formula & case & functional & remark & average displacement of the anions with respect to the cations [Å] & effective charge per anion over the polarisation reversal path [e] \\
\hline
wurtzite AlN with Ca on 16.7% of the cation sites and Hf on 16.7% of the cation sites & stress-free, one quasi-random Al32Ca8Hf8N48 cell, uniform polarization reversal through the layered hexagonal structure & r2SCAN+rVV10 & - & 1.119 & -3.03 \\
wurtzite-type GaN containing 8.33 at.% substitutional arsenic on an anion basis & stress-free, Ga48N44As4 cell, uniform polarization reversal through the layered hexagonal structure & r2SCAN+rVV10 & - & 1.303 & -2.95 \\
polar orthorhombic (Pca21) ZrO$_2$ with Nb on 3.12% of the cation sites and N on 1.56% of the anion sites & stress-free, one quasi-random Zr31NbO63N cell, uniform polarization reversal with the polar and spacer layers swapping roles & r2SCAN+rVV10 & - & 0.576 & -1.99 \\
polar orthorhombic HfO$_2$ (space group 29) with a cation-site Ti fraction of 25% & stress-free, one quasi-random Hf24Ti8O64 cell, uniform polarization reversal with the polar and spacer layers swapping roles & r2SCAN+rVV10 & - & 0.476 & -1.95 \\
polar orthorhombic (Pca21) ZrO$_2$ with Mg on 3.12% of the cation sites and compensating vacancies on 1.56% of the O sites & (001) film at +1% biaxial strain, one quasi-random Zr31MgO63 cell, uniform polarization reversal with the polar and spacer layers swapping roles & r2SCAN+rVV10 & - & 0.521 & -1.93 \\
polar orthorhombic (Pca21) Hf0.5Zr0.5O2 with Er on 6.25% of the cation sites and compensating vacancies on 1.56% of the O sites & stress-free, one quasi-random Hf15Zr15Er2O63 cell, uniform polarization reversal with oxygen crossing the cation planes, through Pbcm & r2SCAN+rVV10 & - & 0.706 & -2.02 \\
polar orthorhombic (Pca21) ZrO2 & (111) film at -3% biaxial strain, uniform polarization reversal through the tetragonal structure & r2SCAN+rVV10 & the tetragonal structure is distorted & 0.620 & -1.98 \\
polar orthorhombic (Pca21) Hf0.5Zr0.5O2 & (001) film at +3% biaxial strain, one quasi-random Hf16Zr16O64 cell, uniform polarization reversal with the polar and spacer layers swapping roles & r2SCAN+rVV10 & - & 0.490 & -1.82 \\